PBEsol gives GaAlP2 in R3m an a of 3.857 Å, a unit-cell edge length c of 18.89 Å, a crystallographic density Dx of 3.246 g/cm3, an average distance from each atom to its closest neighbor of 2.361 Å, a minimum distance from Al to its nearest neighbors of 2.362 Å and a d_max from Al to its first coordination shell of 2.367 Å.